r²SCAN+SOC predicts that KNaGa2H8 (potassium sodium gallium hydride) (R-3m, no. 166) has a VB spin splitting of 0.00 meV, a spin-splitting parameter α of the valence band of 0.00 eV Å, a conduction-electron spin splitting of 0.00 meV and a spin-splitting parameter α of the conduction band of 0.00 eV Å.
r²SCAN+SOC gives LuZrF7 (lutetium zirconium fluoride) (P21, no. 4) a VB spin splitting of 0.00 meV and a conduction-electron spin splitting of 3 meV.
r²SCAN+SOC predicts that Rb2CdGeTe4 (I-42m, no. 121) has a VB spin splitting of 0.00 meV, a conduction-electron spin splitting of 0.00 meV and a spin-splitting parameter α of the conduction band of 0.11 eV Å.
r²SCAN+SOC predicts that Ag2HgF8 (silver mercury fluoride) (P4/mcc, no. 124) has a VB spin splitting of 0.00 meV, a spin-splitting parameter α of the valence band of 0.00 eV Å, a conduction-electron spin splitting of 0.00 meV and a spin-splitting parameter α of the conduction band of 0.00 eV Å.